Simulation summary

InB3N4 (Cm), (001) plane strained biaxially by +1%, remaining dimensions unchanged by HSE06 -> calculated E_g (direct) 1.927 eV